Calculations on the point defect I_Se (site 2 of 3) in trigonal ordered TiS₀.₅Se₁.₅ (P3m1) (1 in every 12 substituted) with DFT-LDA yield a ΔE_sub of -0.06 eV.
Calculations on S substituting for Se in MgSe2O5 (Pbcn) (1 in 8) with MACE-MPA-0+D3(BJ) (machine-learned potential) yield a ΔE_sub of -1.01 eV.
Calculations on C substituting for As (site 5 of 5) in Ga3Al2As5 (Cm) (1 in 15) with DFT (PBEsol) yield a ΔE_sub of 2.15 eV.
Calculations on the point defect Nb_Ti in La₂Ti₂O₇ pyrochlore (1 in every 8 substituted) with DFT (PBEsol) yield a ΔE_sub of 1.59 eV.
Calculations on Te substituting for As (next to 2 Ga and 2 In) in InGa3PAs3 (Pm) (1 in 12) with DFT (PBE) (remark: doubtful: it includes the strain energy of another functional's geometry) yield a ΔE_sub of 0.72 eV.
With r2SCAN meta-GGA, we obtain for Au substituting for Cd in CaCdGeP2 (P63mc) (1 in 6) (remark: doubtful: it includes the strain energy of another functional's geometry) a ΔE_sub of 0.63 eV.
Calculations on the point defect Br_S in monoclinic ordered SnS₀.₅Se₁.₅ (P2/m) (1 in every 4 substituted) with DFT-LDA (remark: doubtful: it includes the strain energy of another functional's geometry) yield a ΔE_sub of -0.66 eV.
Calculations on the point defect P_C (next to 6 Ta) in trigonal TaNbCN (P3m1) (1 in every 8 substituted) with DFT (PBEsol) yield a ΔE_sub of 2.59 eV.